- clean TiN (100) facet, reaction [C2H6N]* + Ru(C6H6)(chd) → [C2H6N]Ru(C6H6)* + chd (Ru(C6H6)(chd) = (benzene)(1,3-cyclohexadiene)ruthenium) at a full inhibitor layer of bis(dimethylamino)dimethylsilane (bound by SiMe2(NMe2)2 → SiC4H12N* + C2H6N*; 1.1 per nm²), less one molecule per cell,, surface cell area 1.78 nm², p = 10 Pa: transition-state theory on optB88-vdW//r2SCAN+rVV10 (remark: not checked against measurements; from a constrained structure, not a true saddle; its electronic state is in doubt; with estimated vibrations) base-10 logarithm of the unimolecular rate constant from the adsorbed state in s⁻¹ at 250 °C -23.0
- non-crystalline SiO₂ with 4.1 surface OH groups per square nanometer, reaction O-H* + MoOF4 → O-MoF4(OH)*, surface cell area 1.45 nm², p = 10 Pa: transition-state theory on HSE06-D3(BJ)//r2SCAN+rVV10 (remark: r2SCAN+rVV10 missed its lab check on sticking probabilities; one patch of a glass that a learned potential made; the slab has a lower form; with estimated vibrations) base-10 logarithm of the unimolecular rate constant from the adsorbed state in s⁻¹ at 250 °C 5.6
- β-Si3N4(0001) with 6.0 OH and 6.0 NH per nm², carrying the product of O-H* + Ru(tmm)(CO)3 → O-Ru(CO)3(tmm·H)*, reaction Ru(CO)3(tmm·H)* + H2 → RuH(CO)3* + tmm·H2, surface cell area 1.50 nm², p = 10 Pa: transition-state theory on optB88-vdW//r2SCAN+rVV10 (remark: not checked against measurements; the slab has a lower form; with estimated vibrations) base-10 logarithm of the unimolecular rate constant from the adsorbed state in s⁻¹ at 250 °C -1.2
- monoclinic ZrO₂(1̄11), hydroxylated (4.5 bridging OH per nm²), reaction O-[C4H12NSi]* + Hf(NMe2)4 → O-Hf(NMe2)3* + [C4H12NSi]NMe2* (Hf(NMe2)4 = tetrakis(dimethylamido)hafnium) at a full inhibitor layer of bis(dimethylamino)dimethylsilane (bound by SiMe2(NMe2)2 + H* → SiC4H12N* + C2H7N; 2.3 per nm²), less one molecule per cell,, surface cell area 1.33 nm², p = 10 Pa: transition-state theory on HSE06-D3(BJ)//r2SCAN+rVV10 (remark: not checked against measurements; an unconfirmed saddle; with estimated vibrations) base-10 logarithm of the unimolecular rate constant from the adsorbed state in s⁻¹ at 250 °C -24.9
- wurtzite CoO(0001) with 5.7 bridging OH per nm² (a model of native cobalt oxide), reaction H2 → H* + H*, surface cell area 1.40 nm², p = 10 Pa: transition-state theory on HSE06-D3(BJ)//r2SCAN+rVV10 (remark: r2SCAN+rVV10 missed its lab check on barriers; with estimated vibrations) base-10 logarithm of the unimolecular rate constant from the adsorbed state in s⁻¹ at 250 °C 7.1
- non-crystalline Ta₂O₅ with 4.7 surface OH groups per square nanometer, reaction O-[C5H13O2Si]* + Ru(EtCp)2 → O-Ru(EtCp)* + [C5H13O2Si]EtCp (Ru(EtCp)2 = bis(ethylcyclopentadienyl)ruthenium) at a full inhibitor layer of trimethoxy(propyl)silane (bound by Si(nPr)(OMe)3 + H* → SiC5H13O2* + CH4O; 1.6 per nm²), less one molecule per cell,, surface cell area 1.27 nm², p = 10 Pa: transition-state theory on rev-vdW-DF2//r2SCAN+rVV10 (remark: not checked against measurements; from a constrained structure, not a true saddle; one patch of a glass that a learned potential made; the slab has a lower form; with estimated vibrations) base-10 logarithm of the unimolecular rate constant from the adsorbed state in s⁻¹ at 250 °C -39.3
- Mo (110), bare, reaction MoO2Cl2 → MoO2Cl* + Cl* at a full inhibitor layer of phenol (bound by phenol → C6H5O* + ½ H2; 2.6 per nm²), surface cell area 1.54 nm², p = 10 Pa: transition-state theory on rev-vdW-DF2//r2SCAN+rVV10 (remark: not checked against measurements; from a constrained structure, not a true saddle; with estimated vibrations) base-10 logarithm of the unimolecular rate constant from the adsorbed state in s⁻¹ at 400 °C 6.0
- amorphous Al2O3 with 7.2 OH per nm², reaction O-H* + SiH3Cl → O-SiH2Cl* + H2, 1.11 nm² cell, gas at 10 Pa: transition-state theory on rev-vdW-DF2//r2SCAN+rVV10 (remark: this method missed its lab check on sticking probabilities; a higher saddle may lie on the way; includes a surface proton's move; one patch of a glass that a learned potential made; other bonds change too; the slab has a lower form; with estimated vibrations) base-10 logarithm of the unimolecular rate constant from the adsorbed state in s⁻¹ at 250 °C 3.7
- Si(100)-2×1:H, with a single H on every dimer atom, reaction Mo(MeCp)(CO)2(NO) → MoC8H7NO3* (in which the surface's Si-Si bond parts; Mo(MeCp)(CO)2(NO) = dicarbonyl(methylcyclopentadienyl)(nitrosyl)molybdenum), surface cell area 1.18 nm², p = 10 Pa: transition-state theory on HSE06-D3(BJ)//r2SCAN+rVV10 (remark: r2SCAN+rVV10 missed its lab check on sticking probabilities; a higher saddle may lie on the way; with estimated vibrations) base-10 logarithm of the unimolecular rate constant from the adsorbed state in s⁻¹ at 250 °C -13.2
- W (110), bare, reaction [C2H5O]* + HfCp(NMe2)3 → NMe2* + [C2H5O]Hf(C5H5)(NMe2)2 (HfCp(NMe2)3 = (cyclopentadienyl)tris(dimethylamido)hafnium) at a full inhibitor layer of ethanol (bound by EtOH → C2H5O* + ½ H2; 6.7 per nm²), surface cell area 1.48 nm², p = 10 Pa: transition-state theory on rev-vdW-DF2//r2SCAN+rVV10 (remark: not checked against measurements; an inhibitor lifts off the surface, over an unknown barrier; from a constrained structure, not a true saddle; with estimated vibrations) base-10 logarithm of the unimolecular rate constant from the adsorbed state in s⁻¹ at 250 °C -37.4
- amorphous HfO2 with 6.7 OH per nm², reaction O-H* + HfCl4 → O-HfCl3* + HCl at a full inhibitor layer of trimethoxy(propyl)silane (bound by Si(nPr)(OMe)3 + H* → SiC5H13O2* + CH4O; 2.5 per nm²), 1.19 nm² cell, gas at 10 Pa: transition-state theory on optB88-vdW//r2SCAN+rVV10 (remark: not checked against measurements; from a constrained structure, not a true saddle; one patch of a glass that a learned potential made; the true top may be higher; with estimated vibrations) base-10 logarithm of the unimolecular rate constant from the adsorbed state in s⁻¹ at 250 °C -2.8
- Cu (111), bare, reaction [C6H5N]H* + RuO4 → [C6H5N]ORuO2(OH)* at a full inhibitor layer of aniline (bound by aniline → C6H6N* + ½ H2; 5.4 per nm²), less one molecule per cell,, surface cell area 1.48 nm², p = 10 Pa: transition-state theory on rev-vdW-DF2//r2SCAN+rVV10 (remark: not checked against measurements; the adsorbed precursor is ionized, so this holds only at about one per cell; with estimated vibrations) base-10 logarithm of the unimolecular rate constant from the adsorbed state in s⁻¹ at 250 °C 4.4
- bare Ru(0001), reaction [C4H9S]* + HfCpCl3 → Cl* + [C4H9S]Hf(C5H5)Cl2 (HfCpCl3 = trichloro(cyclopentadienyl)hafnium) at a full inhibitor layer of butanethiol (bound by BuSH → C4H9S* + ½ H2; 5.7 per nm²), less one molecule per cell,, 1.57 nm² cell, gas at 10 Pa: transition-state theory on optB88-vdW//r2SCAN+rVV10 (remark: not checked against measurements; from a constrained structure, not a true saddle; with estimated vibrations) base-10 logarithm of the unimolecular rate constant from the adsorbed state in s⁻¹ at 250 °C -2.8
- non-crystalline TiO₂ with 4.1 surface OH groups per square nanometer, reaction MoCl5 → MoCl4* + Cl* at a full inhibitor layer of ethanol (bound by EtOH + OH* → C2H5O* + H2O; 4.1 per nm²), less one molecule per cell,, surface cell area 1.46 nm², p = 10 Pa: transition-state theory on rev-vdW-DF2//r2SCAN+rVV10 (remark: not checked against measurements; from a constrained structure, not a true saddle; one patch of a glass that a learned potential made; the constraint may raise the top; with estimated vibrations) base-10 logarithm of the unimolecular rate constant from the adsorbed state in s⁻¹ at 400 °C 11.0